DFT results

compound  space group  case  method  remark  result
hexagonal lanthanum oxide  P-3m1, No. 164  nickel atom occupying a lanthanum lattice site, total magnetic moment 3 μB for q = 0 and 2 μB for q = -1  HSE  -  transition level above valence band (0/-1) 1.66 eV; transition level below conduction band (0/-1) 3.58 eV
m-hafnium oxide  -  complex of a lanthanum atom occupying a hafnium lattice site and a sulfur atom occupying an oxygen lattice site, minimum-energy configuration at every charge state  r²SCAN  not checked against measurements  transition level above valence band (+1/-1) 1.51 eV; pressure coefficient of the transition level's height above the valence band (+1/-1) -8 meV/GPa; pressure coefficient of the transition level's depth below the conduction band (+1/-1) 14 meV/GPa
wurtzite aluminum nitride  P63mc, No. 186  complex of a gallium atom occupying an aluminum lattice site and a nitrogen-site vacancy, total magnetic moment 0 μB for q = +1 and 1 μB for q = 0  r²SCAN  this method missed its lab check  transition level above valence band (+1/0) 3.42 eV; transition level below conduction band (+1/0) 1.49 eV
monoclinic zirconia  P21/c, No. 14  palladium atom occupying a zirconium lattice site, total magnetic moment 0 μB for q = 0 and 1 μB for q = -1  DD-r²SCAN  -  transition level above valence band (0/-1) 2.53 eV; transition level below conduction band (0/-1) 3.48 eV
ferroelectric lithium tantalate  -  platinum atom occupying a tantalum lattice site  r²SCAN with HSE06 band edges  spin-orbit coupling matters here, and is left out; less sure for a partly filled d or f shell; a charge may not be stable; the host's gap is unsure  transition level above valence band (+2/+1) 1.29 eV; transition level below conduction band (+2/+1) 4.15 eV; transition level above valence band (+1/0) 1.52 eV; transition level below conduction band (+1/0) 3.92 eV
alpha-tin monoxide  P4/nmm, No. 129  arsenic atom occupying a tin lattice site  DD-RSH-CAM + a hydrogenic model with r²SCAN's band mass  an unsure finite-size correction; the host's gap may be too wide; this method missed its lab check  transition level above valence band (+1/0) 0.55 eV
substitutional Mg on the Se site in freestanding 2H-WSe2 monolayer  -  -  r²SCAN+rVV10+SOC  such values missed their lab check  transition level above valence band (+1/0) 0.09 eV; transition level below conduction band (+1/0) 1.33 eV; transition level relative to the vacuum level (+1/0) -5.00 eV; transition level above valence band (0/-1) 1.23 eV; transition level below conduction band (0/-1) 0.18 eV; transition level relative to the vacuum level (0/-1) -3.86 eV
B-niobium pentoxide  C2/c, No. 15  interstitial nitrogen  HSE  a lower state may be missing; the guest may have taken a host atom's site; an unsure finite-size correction; the host's gap is unsure; this method missed its lab check  transition level above valence band (+5/+3) 2.23 eV; transition level below conduction band (+5/+3) 1.85 eV
diamond cubic silicon  -  complex of substitutional nitrogen and substitutional tin, total magnetic moment 0 μB for q = +1 and 1 μB for q = 0  HSE  -  transition level above valence band (+1/0) 0.70 eV; transition level below conduction band (+1/0) 0.44 eV
β-gallium oxide  C2/m, No. 12  strontium atom occupying a gallium lattice site, 6-fold O-coordinated Ga site, mean distance 2.00 Å, total magnetic moment 2 μB for q = +1 and 1 μB for q = 0, metastable configuration for q = 0  HISS  the same atoms are lower as another defect; this method missed its lab check  transition level above valence band (+1/0) 1.16 eV; transition level below conduction band (+1/0) 4.23 eV
rock-salt magnesium oxide  -  complex of a lithium atom occupying a magnesium lattice site and a sodium atom occupying a magnesium lattice site, minimum-energy configuration at every charge state  HSEsol  the pair may not be bound; not checked against measurements  transition level above valence band (-1/-2) 0.98 eV; pressure coefficient of the transition level's height above the valence band (-1/-2) 9 meV/GPa; pressure coefficient of the transition level's depth below the conduction band (-1/-2) 54 meV/GPa
Pb2ZrTiO6  R3m  Bi on Ti's site  DD-RSH-CAM  spin-orbit coupling matters here, and is left out; this method missed its lab check  transition level above valence band (+1/-1) 2.07 eV; transition level below conduction band (+1/-1) 2.35 eV